Simulation summary

crystal & space group & system & method & ionization potential [eV] \\
\hline
(010) orthorhombic SrS$_{3}$ surface & Aea2 & 8.1 Å film & DFT (LDA) & 5.16 \\
RhTeBr & P21/m & sheet, 4 layers & rVV10 & 5.93 \\